Computed values

At the HSE level, S on O's site next to interstitial O in monoclinic HfO2 [P21/c] (remark: S_O–O_i(0) has rearranged away from the named sites) shows a magnetic moment (q = 0) of 0 Bohr magnetons.

At the HSE level, Cl on O's site next to Ge on Al's site in alpha-Al2O3 [R-3c] shows a magnetic moment (q = +2) of 0 Bohr magnetons, a magnetic moment (q = 0) of 0 Bohr magnetons, a magnetic moment (q = -1) of 1 Bohr magnetons and a magnetic moment (q = -2) of 0 Bohr magnetons.

At the HSE level, a nearest-neighbor Zr_Ga–Li_Ga pair in monoclinic Ga2O3 shows a magnetic moment (q = +1) of 2 Bohr magnetons, a magnetic moment (q = 0) of 1 Bohr magnetons and a magnetic moment (q = -1) of 0 Bohr magnetons.

At the HSE level, a nearest-neighbor Mg_Ga–Ge_Ga pair in wurtzite GaN shows a magnetic moment (q = 0) of 0 Bohr magnetons.

According to HSE, a nearest-neighbor Y_Zr–Ca_Zr pair in monoclinic ZrO2 (remark: the host may rearrange around Ca_Zr–Y_Zr(-1)) has a magnetic moment (q = -1) of 0 Bohr magnetons.

At the HSE level, a nearest-neighbor N_O–N_O pair in cubic Y2O3 (remark: N_O–N_O(+4) may not be converged; the host may rearrange around N_O–N_O(+4)) shows a magnetic moment (q = +4) of 0 Bohr magnetons.

At the HSE level, a nearest-neighbor Va_Mo–Se_S pair in molybdenite (MoS2) [P63/mmc] shows a magnetic moment (q = 0) of 2 Bohr magnetons, a magnetic moment (q = -1) of 1 Bohr magnetons and a magnetic moment (q = -2) of 0 Bohr magnetons.

At the HSE level, a nearest-neighbor Va_Si–P_Si pair in 3C-SiC (remark: P_Si–v_Si can rearrange into a lower defect; another spin is within 0.1 eV) shows a magnetic moment (q = 0) of 3 Bohr magnetons.

According to HSE, a Li_i center in α-quartz SiO2 [P3221] has a magnetic moment (q = +1) of 0 Bohr magnetons.

According to HSE, a nearest-neighbor Hf_In–C_O pair in c-In2O3 (remark: C_O–Hf_In(+7) may not be converged) has a magnetic moment (q = +7) of 0 Bohr magnetons.

According to HSE, a nearest-neighbor Sb_Ge–Ga_Ge pair in diamond-cubic Ge [Fd-3m] has a magnetic moment (q = 0) of 0 Bohr magnetons.

At the HSE level, a nearest-neighbor H_i–Sn_C pair in diamond (C) shows a magnetic moment (q = +1) of 0 Bohr magnetons, a magnetic moment (q = 0) of 1 Bohr magnetons and a magnetic moment (q = -1) of 0 Bohr magnetons.

At the HSE level, F on O's site next to F on O's site in α-quartz GeO2 [P3121] shows a magnetic moment (q = +2) of 0 Bohr magnetons, a magnetic moment (q = 0) of 0 Bohr magnetons and a magnetic moment (q = -2) of 0 Bohr magnetons.

At the HSE level, a nearest-neighbor Va_N–Al_B pair in h-BN shows a magnetic moment (q = +1) of 0 Bohr magnetons and a magnetic moment (q = 0) of 1 Bohr magnetons.

According to HSE, Al on Si's site next to O on N's site in Si2N2O [Cmc21] (remark: the host may rearrange around Al_Si–O_N(-2)) has a magnetic moment (q = -2) of 0 Bohr magnetons.

At the HSE level, a nearest-neighbor Ti_Al–Si_Al pair in wurtzite AlN shows a magnetic moment (q = +2) of 0 Bohr magnetons, a magnetic moment (q = +1) of 1 Bohr magnetons, a magnetic moment (q = 0) of 2 Bohr magnetons and a magnetic moment (q = -1) of 3 Bohr magnetons.